formula & space group & system & functional & remark & result \\
\hline
ScIn$_2$Al$_2$N$_5$ & Cm & - & HSE06 hybrid DFT & - & calculated largest energy gap near the Fermi level 3.145 eV; calculated E$_{LUMO}$ − E$_{HOMO}$ 3.145 eV \\
FeSi2 & P4/mmm & Na substituting for Fe, 12.5% Na & PBEsol+DMFT & - & maximum long-time d-shell magnetic moment in the paramagnetic phase 0.402 μB; maximum short-time (τ = 0) d-shell moment 1.623 μB \\
Mg2Rh & I4/mmm & (110) surface, 8.9 Å film & r2SCAN meta-GGA & - & WF 4.08 eV \\
WAlO$_4$ & Cmmm & (010) facet, 13.3 Å thick & HSE06 hybrid DFT & doubtful & WF 5.32 eV \\
NbAu$_2$ & P6/mmm & (11$\bar{2}$0) facet, 6.9 Å thick & HSE06 hybrid DFT & - & WF 5.04 eV \\
Ti$_4$Ta$_4$W$_3$ & C2/m & (110) facet, 13.4 Å thick & PET-OMat-S (machine-learned potential) & - & surface formation energy 2.34 J/m² \\
alpha-vanadia & Pmmn & - & PBEsol+DMFT & - & maximum long-time d-shell magnetic moment in the paramagnetic phase 0.042 μB; maximum short-time (τ = 0) d-shell moment 1.463 μB \\
Fe5Ga & Cmmm & - & r2SCAN meta-GGA & - & average volume per atom 12.1 Å^3/atom \\
YNbSn & P4/nmm & neutral Y interstitial, 24-atom cell, from the pure elements & HSE06 hybrid DFT & doubtful: it includes the strain energy of another functional's geometry & defect formation energy 3.58 eV \\
CaScSe$_2$ & R$\bar{3}$m & (10$\bar{1}$0) facet, 6.8 Å thick & DFT-LDA & - & calculated band gap E$_g$ 0.00 eV \\
NiSe & P63/m & (0001) surface, 5.6 Å film & DFT (PBEsol) & - & near-Fermi-level density of states (DOS, window half-width ≈ 0.2 eV) 1.175 states/eV per atom \\
SrAs & Immm & - & r2SCAN meta-GGA & - & unit-cell edge length a 4.655 Å; b 6.803 Å; unit-cell parameter c 8.279 Å \\
Mg$_2$Cd$_4$S$_2$TeSe$_3$ & C2 & - & r2SCAN meta-GGA & doubtful & hole eff. mass (directional harmonic avg.) 0.490 m_0 \\
Cu$_2$P & Fm$\bar{3}$m & (111) facet, 15.6 Å thick & r2SCAN meta-GGA & - & surface formation energy 0.77 J/m² \\
ordered PtSe$_{1.2}$Te$_{0.8}$ & P$\bar{1}$ & neutral platinum-site vacancy (next to 6 Te), 30 atoms/cell & optB88-vdW & - & near-Fermi-level density of states (DOS, window half-width ≈ 0.4 eV) 0.356 states/eV per atom \\
Ca$_4$IrCu & C2/c & (001) facet, 10.6 Å thick & LDA (VWN) & doubtful: it includes the strain energy of another functional's geometry & surface formation energy 0.86 J/m² \\
RbLi2F3 & Immm & (100) surface, 7.7 Å film & HSE06 hybrid DFT & - & valence band maximum below the vacuum level 8.28 eV \\
TiV$_7$O$_{16}$ & P1 & - & HSE12s & doubtful & hole eff. mass (directional harmonic avg.) 3.130 m_0 \\
CoCu & R$\bar{3}$m & (11$\bar{2}$0) facet, 5.0 Å thick & r2SCAN meta-GGA & - & WF 4.44 eV \\
Pt$_4$NiAg & P4/mmm & (101) facet, 8.0 Å thick & HISS & - & WF 4.91 eV \\
In$_4$AlPAs$_4$ & I$\bar{4}$m2 & arsenic-site germanium (next to 2 Al and 2 In), 1-in-12 replacement & r2SCAN meta-GGA & - & unit-cell edge length a 4.219 Å; unit-cell parameter c 30.09 Å; average distance from the impurity site to the 4 nearest atoms 2.547 Å; volume change per atom 0.279 % \\
CsCl-type thorium monoantimonide & - & (110) facet, 13.5 Å thick & v2-sregTM & - & near-Fermi-level density of states (DOS, window half-width ≈ 0.2 eV) 0.991 states/eV per atom \\
AgZnPS2O2 & C2 & - & r2SCAN meta-GGA & - & average volume per atom 17.9 Å^3/atom \\
Hf$_2$ZrNbN$_4$ & Pmm2 & - & TASK & - & near-Fermi-level density of states (DOS, window half-width ≈ 0.4 eV) 0.299 states/eV per atom \\